According to r²SCAN, CoNi5Cu [Cm] has a mass density of 9.25 g/cc, a ΔE vs. competing phases of 45 meV/atom, an atomization energy per atom of 4.52 eV atom⁻¹ and a DOS(EF) of 1.02 per eV per atom.
At the r²SCAN level, Os4Pt4In2P [P4/mmm] shows a mass density of 17.48 g/cc, a ΔE vs. competing phases of 389 meV/atom, an atomization energy per atom of 5.76 eV atom⁻¹ and a DOS(EF) of 0.64 per eV per atom.
According to r²SCAN, MnInCl3 [Pm-3m] has a mass density of 3.67 g/cc, a ΔE vs. competing phases of 18 meV/atom and an atomization energy per atom of 3.26 eV atom⁻¹.
According to r2SCAN+rVV10, ordered BSe0.5S0.5 [P2/m] has a mass density of 3.62 g/cc, a ΔE vs. competing phases of 22 meV/atom and an atomization energy per atom of 4.92 eV atom⁻¹.
According to r2SCAN+rVV10, RhSbTe [P213] has a mass density of 8.83 g/cc and an atomization energy per atom of 4.28 eV atom⁻¹. When RhSbTe (pyrite type) is measured, the density is 8.96 g/cm³ (298 K, X-ray density).
At the r²SCAN level, ordered SrSb0.5As0.5 [P31m] shows a mass density of 4.51 g/cc, a ΔE vs. competing phases of 17 meV/atom and an atomization energy per atom of 3.47 eV atom⁻¹.
At the r²SCAN level, Li2MnRhP2 [P4/nmm] shows a mass density of 4.20 g/cc, an atomization energy per atom of 3.88 eV atom⁻¹ and a DOS(EF) of 0.436 per eV per atom.
At the r²SCAN level, NaMg2B2 [P63/mmc] shows a mass density of 1.96 g/cc, a ΔE vs. competing phases of 76 meV/atom, an atomization energy per atom of 3.41 eV atom⁻¹ and a DOS(EF) of 0.24 per eV per atom.
According to r²SCAN, Th2Pt5In4 [R3m] has a mass density of 13.15 g/cc, a ΔE vs. competing phases of 25 meV/atom, an atomization energy per atom of 5.46 eV atom⁻¹ and a DOS(EF) of 0.49 per eV per atom.
At the r2SCAN+D4 level, LaBi3O4Te2 [C2/m] shows a mass density of 8.74 g/cc.
At the r2SCAN+rVV10 level, BaHfSe3 [Cmc21] shows a mass density of 6.56 g/cc, a ΔE vs. competing phases of 61 meV/atom, an atomization energy per atom of 5.29 eV atom⁻¹ and a DOS(EF) of 0.01 per eV per atom.
According to rev-vdW-DF2, SrIF [R-3m] has a mass density of 4.42 g/cc and a ΔE vs. competing phases of 132 meV/atom.